Simulation summary

cubic Y2O3 [Ia-3], Hf on Y's site next to a vacancy of Y, charge -1, spin 1/2, on the Y site with 6 O at a mean 2.28 Å and the Y site with 6 O at a mean 2.28 Å, about C1 symmetry, nucleus: O with 4 Y at 2.27 to 2.37 Å, 2.76 Å from the atom with the most spin by DFT-HSE06 (remark: this charge is never the stable one) -> isotropic ¹⁷O hyperfine constant A<sub>iso</sub> -6.18 MHz, anisotropic ¹⁷O hyperfine coupling constant b (A∥ = a + 2b) -7.52 MHz, e²qQ/h for ¹⁷O -0.56 MHz, η 0.56, local spin population from Voronoi analysis 0.041 electrons, spin-up minus spin-down s occupation in the atom's PAW sphere 0.001 electrons
monoclinic ZrO2 [P21/c], Pt on Zr's site, charge -3, spin 1/2, about C1 symmetry, nucleus: O with 2 Zr at 1.98 to 2.09 Å and 1 Pt at 2.02 Å, 2.02 Å from the atom with the most spin by DD-PBE0 on HSE06 geometries (remark: this charge is never the stable one) -> isotropic ¹⁷O hyperfine constant A<sub>iso</sub> -22.2 MHz, anisotropic ¹⁷O hyperfine coupling constant b (A∥ = a + 2b) -2.58 MHz, e²qQ/h for ¹⁷O -3.66 MHz, local spin population from Voronoi analysis 0.018 electrons
monoclinic HfO2 [P21/c], Nb on Hf's site next to a vacancy of O, charge -2, spin 1/2, on the O site with 4 Hf at a mean 2.20 Å, about C1 symmetry, nucleus: O with 3 Hf at 2.03 to 2.15 Å, 3.5 Å from the atom with the most spin by DFT-HSE06 -> isotropic ¹⁷O hyperfine constant A<sub>iso</sub> -7.90 MHz, anisotropic ¹⁷O hyperfine coupling constant b (A∥ = a + 2b) -2.96 MHz, e²qQ/h for ¹⁷O 0.97 MHz, η 0.88, local spin population from Voronoi analysis 0.028 electrons, spin-up minus spin-down s occupation in the atom's PAW sphere 0.001 electrons
MgO [Fm-3m], N on O's site next to a vacancy of Mg, charge -1, spin 1, about C2v symmetry, nucleus: O with 6 Mg at 2.08 to 2.14 Å, 2.93 Å from the atom with the most spin, mean of 2 alike by DFT-HSE06 -> isotropic ¹⁷O hyperfine constant A<sub>iso</sub> -4.25 MHz, anisotropic ¹⁷O hyperfine coupling constant b (A∥ = a + 2b) -4.13 MHz, e²qQ/h for ¹⁷O -0.93 MHz, η 0.60, local spin population from Voronoi analysis 0.044 electrons, spin-up minus spin-down s occupation in the atom's PAW sphere 0.001 electrons